First-principles data

Task: estimate the r²SCAN result for Ba2LaInSe5 [No. 36].
Answer: density 5.38 g/cm³, energy above competing phases 0 meV/atom and cohesive energy 4.51 eV/atom

Q: What does r²SCAN give for ZrRhSn [No. 62]?
A: The formation energy is -0.76 eV/atom.

Task: estimate the r²SCAN+U result for Ba2La2Mn4O11 [No. 47].
Answer: formation energy -2.81 eV/atom

Task: estimate the r²SCAN result for Li3MoCl6 [No. 8].
Answer: magnetic moment 0.00 μB/atom